DFT results

[transition-state theory on r²SCAN+rVV10] amorphous HfO2 with 6.7 OH/nm², (cyclopentadienyl)tris(dimethylamido)hafnium adsorbed on a full inhibitor layer of hexanethiol (bound by HexSH + OH* → C6H13S* + H2O; 4.2 per nm²), 10 Pa gas pressure, 1.19 nm² cell (remark: not checked against measurements; one patch of a glass that a learned potential made; with estimated vibrations): log10 of the equilibrium fractional coverage by the intact molecule, ignoring reactions (250 °C) = -9.4
[transition-state theory on HSE06-D3(BJ)//r²SCAN+rVV10] amorphous Ta2O5 with 4.7 OH/nm², bis(ethylcyclopentadienyl)ruthenium adsorbed on a full inhibitor layer of acetylacetone (enol) (bound by Hacac + OH* → C5H7O2* + H2O; 3.1 per nm²), less one molecule per cell,, 10 Pa gas pressure, 1.27 nm² cell (remark: not checked against measurements; one patch of a glass that a learned potential made; the slab has a lower form; with estimated vibrations): log10 of the equilibrium fractional coverage by the intact molecule, ignoring reactions (250 °C) = -3.6
[transition-state theory on optB88-vdW//r²SCAN+rVV10] bare W(110), bis(ethylcyclopentadienyl)ruthenium adsorbed on a full inhibitor layer of acetic acid (bound by AcOH → C2H3O2* + ½ H2; 7.4 per nm²), less one molecule per cell,, 1.48 nm² cell, gas at 10 Pa (remark: not checked against measurements; with estimated vibrations): log10 of the equilibrium fractional coverage by the intact molecule, ignoring reactions (250 °C) = -10.0
[transition-state theory on rev-vdW-DF2//r²SCAN+rVV10] bare TiN(100), (1-ethyl-1,4-cyclohexadiene)(ethylbenzene)ruthenium adsorbed on a full inhibitor layer of pyridine (bound by pyridine → C5H4N* + ½ H2; 4.5 per nm²), 1.78 nm² cell, gas at 10 Pa (remark: not checked against measurements; its electronic state is in doubt; with estimated vibrations): log10 of the equilibrium fractional coverage by the intact molecule, ignoring reactions (250 °C) = -10.9
[transition-state theory on r²SCAN+rVV10] disordered RuO2 layer on Ru(0001), with 3.8 OH per nm² (a model of ruthenium's native oxide), bis(ethylcyclopentadienyl)ruthenium adsorbed on a full inhibitor layer of (dimethylamino)trimethylsilane (bound by SiMe3(NMe2) + H* → SiC3H9* + C2H7N; 2.5 per nm²), less one molecule per cell,, 1.57 nm² cell, gas at 10 Pa (remark: not checked against measurements; one patch of a glass that a learned potential made; with estimated vibrations): log10 of the equilibrium fractional coverage by the intact molecule, ignoring reactions (250 °C) = -6.5
[transition-state theory on rev-vdW-DF2//r²SCAN+rVV10] bare (001) face of TiSi2 in the C54 structure (Strukturbericht notation), MoO2Cl2 adsorbed on a full inhibitor layer of 3-hexyne (bound by hexyne → C6H9* + H*; 2.6 per nm²), 10 Pa gas pressure, 1.57 nm² cell (remark: not checked against measurements; the slab has a lower form; with estimated vibrations): log10 of the equilibrium fractional coverage by the intact molecule, ignoring reactions (400 °C) = 0.0
[transition-state theory on rev-vdW-DF2//r²SCAN+rVV10] clean Cu(111), p-toluidine adsorbed, 10 Pa gas pressure, 0.88 nm² cell (remark: this method missed its lab check on desorption): log10 of the equilibrium fractional coverage by the intact molecule, ignoring reactions (250 °C) = -5.0
[transition-state theory on rev-vdW-DF2//r²SCAN+rVV10] amorphous SiO2 with 4.1 OH/nm², benzenethiol adsorbed, 10 Pa gas pressure, 1.45 nm² cell (remark: not checked against measurements; one patch of a glass that a learned potential made; the slab has a lower form): log10 of the equilibrium fractional coverage by the intact molecule, ignoring reactions (250 °C) = -5.6
[transition-state theory on HSE06-D3(BJ)//r²SCAN+rVV10] amorphous Si3N4 with 4.3×10¹⁴ cm⁻² NH2 and 4.3×10¹⁴ cm⁻² NH, MoO2Cl2 adsorbed on a full inhibitor layer of CF3COOH (bound by CF3COOH + NH2* → C2O2F3* + NH3; 3.4 per nm²), less one molecule per cell,, 10 Pa gas pressure, 1.16 nm² cell (remark: not checked against measurements; one patch of a glass that a learned potential made; the slab has a lower form; with estimated vibrations): log10 of the equilibrium fractional coverage by the intact molecule, ignoring reactions (400 °C) = -6.1
[transition-state theory on optB88-vdW//r²SCAN+rVV10] bare Ru(0001), RuO4 adsorbed on a full inhibitor layer of butylamine (bound by BuNH2 → C4H10N* + ½ H2; 2.5 per nm²), 1.57 nm² cell, gas at 10 Pa (remark: not checked against measurements; with estimated vibrations): log10 of the equilibrium fractional coverage by the intact molecule, ignoring reactions (250 °C) = 0.0
[transition-state theory on r²SCAN+rVV10] amorphous Al2O3 with 7.2 OH/nm², MoCl5 adsorbed on a full inhibitor layer of butylphosphonic acid (bound by BuPO3H2 + OH* → PC4H10O3* + H2O; 5.4 per nm²), 10 Pa gas pressure, 1.11 nm² cell (remark: not checked against measurements; one patch of a glass that a learned potential made; the reference layer relaxed to a lower form; the slab has a lower form; with estimated vibrations): log10 of the equilibrium fractional coverage by the intact molecule, ignoring reactions (400 °C) = -9.7
[transition-state theory on HSE06-D3(BJ)//r²SCAN+rVV10] amorphous TiO2 with 4.1 OH per nm², H2 adsorbed on a full inhibitor layer of (dimethylamino)trimethylsilane (bound by SiMe3(NMe2) + H* → SiC3H9* + C2H7N; 3.4 per nm²), 1.46 nm² cell, gas at 10 Pa (remark: r2SCAN+rVV10 missed its lab check on layers' densities and losses; one patch of a glass that a learned potential made): log10 of the equilibrium fractional coverage by the intact molecule, ignoring reactions (250 °C) = -8.0
[transition-state theory on r²SCAN+rVV10] native oxide of molybdenum, modeled as amorphous MoO3 with 4.1 OH per nm², HfCl4 adsorbed on a full inhibitor layer of butanethiol (bound by BuSH + OH* → C4H9S* + H2O; 4.1 per nm²), less one molecule per cell,, 10 Pa gas pressure, 1.46 nm² cell (remark: not checked against measurements; one patch of a glass that a learned potential made; with estimated vibrations): log10 of the equilibrium fractional coverage by the intact molecule, ignoring reactions (250 °C) = -0.9
[transition-state theory on optB88-vdW//r²SCAN+rVV10] clean Mo(110), tris(tert-butoxy)(hydroxy)silane adsorbed, 10 Pa gas pressure, 1.12 nm² cell (remark: not checked against measurements; crowded by its periodic images; the adsorbed molecule has a nearly broken bond): log10 of the equilibrium fractional coverage by the intact molecule, ignoring reactions (250 °C) = -0.1
[transition-state theory on r²SCAN+rVV10] Co native oxide surface model: wurtzite CoO(0001), 5.7 OH/nm², all bridging, HfCl4 adsorbed on a full inhibitor layer of acetic acid (bound by AcOH + OH* → C2H3O2* + H2O; 5.7 per nm²), less one molecule per cell,, 10 Pa gas pressure, 1.40 nm² cell (remark: not checked against measurements; with estimated vibrations): log10 of the equilibrium fractional coverage by the intact molecule, ignoring reactions (250 °C) = 0.0